First-principles data

Task: estimate the r²SCAN+rVV10 result for Cs3BeCl5 in I4/mcm, No. 140.
Answer: E_f -2.22 eV atom⁻¹

Q: What does r²SCAN+U give for NaCo2As3O10 in P-1?
A: The E_f is -1.53 eV atom⁻¹.

Q: What does r²SCAN give for ordered PtIn0.5Ga0.5 in Pmmn, No. 59?
A: The E_f is -0.68 eV atom⁻¹.

Q: What does r²SCAN+rVV10 give for CeHICl in P63mc?
A: The E_f is -1.74 eV atom⁻¹.

Task: estimate the r²SCAN result for Sr4Pd4Sn3 in C2/c, No. 15.
Answer: E_f -0.80 eV atom⁻¹

Q: What does r²SCAN+rVV10 give for BaGeSe3 in P21/c?
A: The E_f is -1.22 eV atom⁻¹.

Task: estimate the r²SCAN result for Pu2O2Cl in P-3m1, No. 164.
Answer: E_f -3.05 eV atom⁻¹

Task: estimate the r²SCAN result for NiPt2Ge4 in R-3m, No. 166.
Answer: E_f -0.29 eV atom⁻¹

Task: estimate the r²SCAN result for Gd3Am2O10 in C2/m, No. 12.
Answer: E_f -3.10 eV atom⁻¹

Task: estimate the r²SCAN result for IrCu4Zn4 in I4/mmm, No. 139.
Answer: E_f -0.11 eV atom⁻¹

Q: What does r²SCAN+rVV10 give for SrAs in P-6m2, No. 187?
A: The E_f is -1.27 eV atom⁻¹.

Task: estimate the r²SCAN result for BaCu2Si2 in Cmcm, No. 63.
Answer: E_f -0.29 eV atom⁻¹